Calculated properties

formula & system & functional & remark & log10[uptake rate on W(110) / uptake rate on Si$_{3}$N$_{4}$] at 250 °C & log10[uptake rate on W(110) / uptake rate on Si$_{3}$N$_{4}$] at 400 °C & log10[uptake rate on W(110) / uptake rate on Si$_{3}$N$_{4}$] at 550 °C \\
\hline
bare W(110) versus amorphous Si3N4 with 4.3 NH2 and 4.3 NH per nm² & initial uptake of MoF6 after the inhibitor aniline (100 Pa; a full layer wherever it stays), precursor at 10 Pa & transition-state theory on r2SCAN+rVV10 (no better than guessing on published processes) & this method missed its lab check on sticking probabilities; first steps on ideal surfaces, not a film's selectivity; one patch of a glass that a learned potential made; the slab has a lower form; this approach missed its lab check on selectivity; uptake on W(110) may be too high & 0.2 & 1.0 & 1.7 \\